First-principles data

DFT (r2SCAN) predicts that the polar Pca2₁ phase of HfO₂ with 6.25 cat.% Sc and compensating vacancies on 1.56% of O sites (clamped to the polar phase's (111) plane at -1% biaxial strain, in its own lowest orientation, one quasi-random Hf30Sc2O63 cell) (remark: not checked against measurements) has a smallest pseudocubic lattice constant of 5.019 Å, a median of the three pseudocubic lattice parameters of 5.053 Å and a longest pseudocubic lattice parameter of 5.214 Å.
r2SCAN on r2SCAN+rVV10 geometries gives a surface Cl atom (bonded to Si, and to Hf of the adsorbate; 0.9 Å below the adsorbate-free surface's top heavy atom) beside intact adsorbed Hf(NMe2)4 on Si₀.₅Ge₀.₅(100)-(2×1) slab whose dimer atoms each carry one Cl (coverage 0.82 per nm²) (remark: one random arrangement of the alloy; at best metastable, as a reacted form is lower) a Bader charge on Cl in the ground state of -0.74 e and a final-state partial charge on Cl from Bader analysis, including the charge of the core hole of -0.07 e.
RPBE + transition-state theory with a kT/h prefactor gives a near-interface dangling-bond defect on a C atom bonded to three Si atoms, in SiO₂ on the polar (0001)/(000-1) surfaces of 4H-SiC (0.8 Å into the 4H-SiC from interface 2, the C face, (000-1), of 4H-SiC against SiO2, total charge 0, reaction: C-H + HCl → C-Cl + H2) (remark: one path at one site in one model; an end point may not be fully relaxed; the reactants have a lower arrangement; not checked against measurements) a log10 of the forward rate constant (s⁻¹) from the ZPE-corrected barrier at 125 °C of -57.3 and a log10 of the forward rate constant (s⁻¹) from the ZPE-corrected barrier at 400 °C of -28.4.
r2SCAN with HSE06 band edges predicts that an iodine-on-phosphorus substitution (I_P) in zincblende aluminum phosphide (F4̄3m) (remark: a charge may not be stable) has a (+2/+1) double donor level above the valence band of 1.89 eV, a (+2/+1) double donor level below the conduction band of 0.39 eV, a (+1/0) donor level above the valence band of 2.13 eV and a (+1/0) donor level below the conduction band of 0.15 eV.
PBEsol ΔSCF on r2SCAN geometries predicts that a magnesium–hafnium defect pair (Mg_Si–Hf_Si) in beta-silicon nitride (charge -2, atom: N with 1 Si at 1.62 Å, 1 Hf at 1.89 Å and 1 Mg at 1.93 Å, 1.9 Å from the defect) (remark: such values missed their lab check) has a N 1s binding energy shift with respect to the corresponding site in the pristine bulk of -3.13 eV and a N 1s core-level binding energy shift relative to the average over N sites in the perfect crystal of -3.41 eV.
transition-state theory with Eckart tunneling on PW6B95-D3(BJ)//ωB97X-D3(BJ) predicts that the homogeneous gas reaction in which Ti(CH₃)Cl₃ and SiH₂Cl₂ swap ligands to yield TiHCl₃ and SiHCl₂CH₃ (remark: not checked against measurements) has a log₁₀ of the rate coefficient in cm³ molecule⁻¹ s⁻¹ at 100 °C in the high-pressure limit of -28.8, a log₁₀ of the rate coefficient in cm³ molecule⁻¹ s⁻¹ at 200 °C in the high-pressure limit of -26.1, a log₁₀ of the rate coefficient in cm³ molecule⁻¹ s⁻¹ at 300 °C in the high-pressure limit of -24.3 and a log₁₀ of the rate coefficient in cm³ molecule⁻¹ s⁻¹ at 400 °C in the high-pressure limit of -23.1.
DFT (PBEsol) predicts that Pca2₁ HfO₂ with Ba on 6.25% and Nb on 12.5% of the cation sites (stress-free, one quasi-random Hf26Nb4Ba2O64 cell, single domain, axis 1 the long one and 3 along the polarization as counted from fluorite) (remark: not checked against measurements) has a piezoelectric strain coefficient d33 of -1.6 pm/V, a piezoelectric strain coefficient d31 of -5.3 pm/V, a piezoelectric strain coefficient d32 of -3.9 pm/V, a piezoelectric strain coefficient d15 of -4.8 pm/V, a piezoelectric strain coefficient d24 of 7.1 pm/V and a d33,f piezo coefficient of a clamped thin film (c-axis direction) of -4.41 pm/V.
HISS predicts that an O monovacancy next to 2 Al substituted for 2 Hf near the interface of amorphous SiO₂ capped with amorphous HfO₂ (1.2 Å into the amorphous HfO2 from interface 1) (remark: one site in one model; the glass itself may hold the carrier; a nearby site is lower; a lower state of another sort isn't counted; includes a wider rearrangement of the stack; the same calculation in HSE06 missed its lab check) has an E_t − E_v (0/-2), a-HfO₂ of 6.11 eV.
LAK on r2SCAN geometries predicts that an O atom (bonded to 2 Ga and 1 Zn; 3.69 Å from the defect) at an O vacancy holding one H (charge -1; as H on metal; the missing O was bonded to 3 Ga; nearest metals Ga at 1.7 Å, Ga at 1.7 Å, Ga at 1.7 Å, Ga at 3.5 Å and Ga at 3.7 Å) in a-In–Ga–Zn–O with cation ratio In:Ga:Zn = 1:4:1 (remark: such values missed their lab check; a learned potential made the glass; metals trap two of the electrons, and in HSE06 such forms are almost never as stable as charge +1) has a ¹⁷O quadrupolar coupling constant C_Q of 4.31 MHz.
PBEsol on r2SCAN+rVV10 geometries predicts that a short-circuited TiB₂(0001)/HfO₂(001)/TiB₂(0001) capacitor with a polar Pca2_1 film and Ti-terminated electrodes (8 cation planes thick, AlB2-type TiB2 strained to fit the film, abrupt single-domain model, polarization counted from cubic fluorite) (remark: the same calculation in HSE06 missed its lab check) has a Φ_n (P pointing away from the interface) of 0.93 eV, an electron Schottky barrier height with polarization pointing toward the interface of 0.60 eV, a hole Schottky barrier height with polarization pointing away from the interface of 3.42 eV and a hole barrier height for polarization directed toward the interface of 3.75 eV.
hybrid DFT (HSE06) predicts that a zirconium–niobium defect pair (Zr_Hf–Nb_Hf) in monoclinic hafnium oxide (charge -1, spin 1, about C1 symmetry, nucleus: Zr with 7 O at 1.99 to 2.28 Å, part of the defect, 3.92 Å from the atom with the most spin) (remark: hardly checked against measurements for such a metal; the isotropic part is numerically unsure by about 3 MHz; the isotropic part lacks core polarization) has an A(⁹¹Zr) principal value (smallest in magnitude) of 0.96 MHz, an intermediate-magnitude principal value of the ⁹¹Zr hyperfine tensor of 1.18 MHz and a zirconium-91 principal hyperfine coupling (largest in magnitude) of 2.25 MHz.
LC-ωPBE-D3(BJ)/SMD//B3LYP-D4 predicts that the wet chemical oxidation of the Si-Si bond in silicon (cluster model Si(SiH₃)(OH)₂-SiH₃) by aqueous HO₂⁻ (no further explicit waters, etchant at 1 mol/L, multistep oxidation) (remark: this method missed its lab check; the change with temperature is unreliable; with so few waters the barrier may be far off) has a log10 of the Eyring rate constant per bond (s⁻¹) at 80 °C and 1 M etchant of 8.2.
rev-vdW-DF2//r2SCAN+rVV10 gives the reaction HCl(g) → HCl(surface, split or whole) on α-quartz SiO2(10-10) with 7.6 vicinal silanols per nm², after adsorbing 4.6 HCl per nm² (1.31 nm² cell) (remark: not checked against measurements) an integral reaction energy at this coverage, averaged from zero coverage of -0.40 eV and an incremental reaction energy, averaged from 3.1 per nm² up to this coverage of -0.40 eV.
harmonic transition-state theory on RPBE//rev-vdW-DF2 gives the reaction Hf(CH3)2Cp2* + H* → Hf(CH3)2(Cp)* + CpH* on Hf/N-terminated HfN(100) (remark: an adsorbed state has a lower form, perhaps behind a barrier; the saddle is only one stage's, and another may be higher; a lower minimum lies just before the saddle; DFT didn't follow the whole path) a 200 °C forward rate constant per site at unit coverages, log10(k/s⁻¹) of -16.9, a 300 °C forward rate constant per site at unit coverages, log10(k/s⁻¹) of -12.1 and a 400 °C forward rate constant per site at unit coverages, log10(k/s⁻¹) of -8.7.
hybrid DFT (HSE06) predicts that N on O's site next to N on O's site in cubic Y2O3 (Ia-3) (charge +1, spin 1/2, about C2 symmetry, nucleus: Y with 4 O at 2.25 Å and 2 N at 2.27 Å, 2.27 Å from the atom with the most spin) (remark: the isotropic part lacks core polarization) has a smallest-magnitude principal value of the ⁸⁹Y hyperfine tensor of 5.05 MHz, an intermediate-magnitude principal value of the ⁸⁹Y hyperfine tensor of 5.63 MHz and a largest-magnitude principal value of the ⁸⁹Y hyperfine tensor of 5.83 MHz.
r2SCAN molecular dynamics predicts that the recoil ejection of SiBr from the surface of clean Si(100)-p(2×2) buckled-dimer surface after addition of 5.1 Br atoms per nm² (kick along the outward normal to the group SiBr as a whole, which has 3 Si-Si bonds to the surface and whose Si lies 2.10 Å below the highest atom, 1.18 nm² cell at 0 K, one trajectory after a recoil of 17.2 eV) has a SiBr displacement along the outward normal at t = 9.43 fs of 0.52 Å, a SiBr displacement along the outward normal at t = 19.32 fs of 1.03 Å, a SiBr displacement along the outward normal at t = 29.53 fs of 1.53 Å, a SiBr displacement along the outward normal at t = 40.14 fs of 2.00 Å, a SiBr displacement along the outward normal at t = 53.14 fs of 2.56 Å and a SiBr displacement along the outward normal at t = 64.96 fs of 3.05 Å.
a collision-limit estimate on ωB97M(2)//PBE0-D3(BJ) with Lindemann falloff predicts that the gas-phase reaction Ni(PF3)4 → Ni(PF3)3 + PF3 (remark: not checked against measurements) has an upper bound on the rate constant as log10(k/s⁻¹), 300 °C, 100 Pa N₂ of 2.8.
transition-state theory on r2SCAN+rVV10 predicts that the reaction Al-O + H2O → Al-OH + H-O of one molecule with one Al-O bond in a-LaAlO₃ (at one 1.73 Å bond picked as typical, with the attacked Al bonded to 4 O, and the leaving O to 2 Al and 2 La at angles of 84°, 118° and 131° to the bond) (remark: not checked against measurements; a learned potential made the glass; other bonds change too; the search is unsure in glasses with a metal; includes the molecule's move from another atom, where it may react more easily; the attacked bond doesn't fully break; no tunnelling or back reaction) has a common logarithm of the rate constant in s⁻¹ at T = 400 °C, given a molecule neighboring the bond of 2.1 and a common logarithm of the rate constant in s⁻¹ at T = 900 °C, given a molecule neighboring the bond of 6.9.
r2SCAN + a Boltzmann size-effect model gives Pd₃Be (Cmcm) ((010) top surface, current in that plane and perpendicular to [100], single crystal with fully diffuse surfaces) (remark: not checked against measurements; its bulk resistivity comes from a calculation that missed its lab check) a line resistivity at 295 K (5 nm CD, aspect ratio 1) of 37.5 micro-ohm cm, a line resistivity at 295 K (10 nm CD, aspect ratio 1) of 23.0 micro-ohm cm and a line resistivity at 295 K (20 nm CD, aspect ratio 1) of 15.4 micro-ohm cm.
hybrid DFT (HSE06) predicts that Pca2₁ Hf₀.₅Zr₀.₅O₂ with Y on 6.25% and W on 3.12% of the cation sites (stress-free, one quasi-random Zr15Hf14Y2WO64 cell) (remark: not checked against measurements) has a computed band-gap energy (counting any defect levels) of 4.14 eV.
DD-PBE0 on HSE06 geometries predicts that a vacancy–hafnium defect pair (V_O–Hf_Al) in α-alumina (R3̄c) (charge -2, spin 1/2, about C1 symmetry, nucleus: Al with 6 O at 1.79 to 2.00 Å, 3.0 Å from the atom with the most spin) (remark: the sign means little, as η is near 1) has an e²qQ/h of ²⁷Al of -4.20 MHz.
rev-vdW-DF2 gives CH3CH(CH3)OH adsorbed on Mo(110) precovered with 2.3 (EtCp) per nm² (1.75 nm² cell) (remark: this method missed its lab check on clean surfaces; the clean surface's cell may differ in width) a weakening of adsorption relative to the clean surface (positive if weaker) of 0.41 eV.
transition-state theory on RPBE with r2SCAN+rVV10's prefactor predicts that Pd/Cu(100) (single adatom) (remark: the same calculation in r2SCAN+rVV10 missed its lab check on barriers; the prefactor is assumed, and may be tenfold off) has a surface exchange rate per path for the adatom at 25 °C of 0.026 s⁻¹, a surface exchange rate per path for the adatom at 100 °C of 17 s⁻¹, a surface exchange rate per path for the adatom at 250 °C of 29000 s⁻¹ and a surface exchange rate per path for the adatom at 400 °C of 1.8e+06 s⁻¹.
r2SCAN with semicore states gives an O atom (bonded to 2 Ga and 1 Zn at 1.83 to 2.03 Å) in a-In–Ga–Zn–O with cation ratio In:Ga:Zn = 2:3:1 (defect-free, quenched sample 3) (remark: such values missed their lab check; a learned potential made the glass) a ¹⁷O quadrupolar coupling constant C_Q of 5.81 MHz.
transition-state theory on r2SCAN+rVV10 with PBEsol's prefactor gives an isolated Cr adatom at a close-packed step edge of Rh(100) (remark: this method missed its lab check on barriers; the program warned about an electronic state; functionals disagree on its spin; the slab's magnetism may be an artefact) a hopping rate per path along the step edge, at its foot, at 25 °C of 40000 s⁻¹, a hopping rate per path along the step edge, at its foot, at 100 °C of 1.7e+06 s⁻¹, a hopping rate per path along the step edge, at its foot, at 250 °C of 1.3e+08 s⁻¹ and a hopping rate per path along the step edge, at its foot, at 400 °C of 1.4e+09 s⁻¹.
LAK on r2SCAN geometries gives a Ga atom (neighbours O at 1.76, 1.82, 1.85 and 1.88 Å; nearest metal Ga at 3.05 Å; 2.88 Å from the defect) at an O vacancy (charge +2; the missing O was bonded to 2 Ga; nearest metals Ga at 2.7 Å, Ga at 2.7 Å, Ga at 2.9 Å, Ga at 2.9 Å and Ga at 3.4 Å) in amorphous ternary oxide containing indium and gallium in a mole ratio of 1 to 5 (remark: such values missed their lab check; a learned potential made the glass; includes a lasting rearrangement of the glass; the sign means little, as η is near 1) a ⁷¹Ga quadrupolar coupling constant C_Q of -17.6 MHz and an electric-field-gradient (EFG) asymmetry η of 0.99.
ωB97X-D3(BJ) predicts that the homogeneous gas reaction in which Nb(CH₃)₂F₃ and Al(CH₃)₃ swap ligands to yield Nb(CH₃)₃F₂ and Al(CH₃)₂F has a d(Nb-F) for the reacting bond of reactant 1 of 1.88 Å, a Mayer bond order of the reacting Nb-F bond in the first reactant of 0.96, an atomic charge of Nb in the first reactant from Hirshfeld population analysis of 0.98 e, a length of the aluminum–carbon bond that reacts in the second reactant of 1.96 Å, a BO_Mayer(Al–C) of the reacting bond in reactant 2 of 1.05 and a Hirshfeld (stockholder) charge of aluminum in the second reactant of 0.59 e.
DFT (r2SCAN) gives an O atom (bonded to 3 Ga; 1.63 Å from the defect) at an O vacancy holding two H (charge +2; as one H on metal and a hydroxyl; the missing O was bonded to 3 Ga; nearest metals Ga at 1.6 Å, Ga at 2.6 Å, Ga at 3.0 Å, Ga at 3.3 Å and Ga at 3.3 Å) in amorphous Ga-Zn oxide (Ga:Zn = 5:1) (remark: not checked against measurements; a learned potential made the glass; without the cell's charged background, about 0.2 eV higher per unit of positive charge; with the core hole its sign may differ) an O 1s binding energy shift without final-state effects, relative to the O average in the defect-free film of 0.27 eV and an initial-state oxygen 1s core-electron binding energy minus that of the same atom without the defect of 0.20 eV.
LC-ωPBE-D3(BJ)/SMD//B3LYP-D4 gives Si-H bond oxidation by H₂O₂ in aqueous solution (Si cluster model Si(SiH₃)₃-H) (no further explicit waters, etchant at 1 mol/L, one-step oxidation) (remark: this method missed its lab check; the change with temperature is unreliable; a closed shell was kept, though an open one is lower; B3LYP-D4 and ωB97M-V disagree, so the saddle may be misplaced) a log10 of the Eyring rate constant per bond (s⁻¹) at 80 °C and 1 M etchant of -19.2.
HSE06+D3(BJ)//r2SCAN+rVV10 gives a 4-atom Au cluster on monolayer 1T-SnS2 (lowest form found, unreacted with the surface) (remark: the same calculation in r2SCAN+rVV10 missed its lab check) an average energy per atom needed to remove all atoms of the cluster from the surface to vacuum as free atoms of 2.13 eV and a binding energy relative to separate adsorbed clusters of 2 and 2 atoms (positive if bound) of 1.27 eV.
r2SCAN molecular dynamics gives the selenium recoil atom in tungsten diselenide (2H polytype, bonded to 3 W, 150-atom cell at 0 K, at r2SCAN+rVV10's lattice, kicked along [0.7 0.3 -1 0.48], 31° from pointing at a bonded neighbour, on a line that passes 0.9 Å from the Se atom 4.6 Å ahead, one trajectory after a recoil of 67.5 eV) a kinetic energy of the primary knock-on atom at 698.21 fs of 0.47 eV, a kinetic energy of the primary knock-on atom at 1039.66 fs of 1.43 eV and a kinetic energy of the primary knock-on atom at 1561.57 fs of 0.08 eV.
r2SCAN on r2SCAN+rVV10 geometries predicts that a C atom (in C9H24N3Zr; bonded to 3 H and N; one of 3 alike) of the adsorbed product of the step Zr(NEtMe)4 → Zr(NEtMe)3* + NEtMe* on bare (100) face of TiN (coverage 0.86 per nm²) (remark: the product may have lower forms) has a Bader charge on C in the ground state of 0.37 e and a spread of the C 1s initial-state shifts across like atoms (highest minus lowest) of 0.41 eV.